Si(111), with one H on each top Si atom, etch step (*Si)SiF3 + HCl(g) → *SiH + SiClF3(g) (HCl breaking the last Si-Si back bond), 1.15 nm² cell
functional: r2SCAN+rVV10
Si-Cl distance at the transition state (a bond that the reaction forms): 2.51 Å
Si-H distance at the transition state (a bond that the reaction forms): 1.84 Å
chlorine–hydrogen separation in the transition state for the bond that breaks: 1.68 angstrom
TS bond distance of the Si–Si bond cleaved in the reaction: 2.61 angstrom
lower bound on the wavenumber of the unstable (imaginary) mode at the TS: 777 cm-1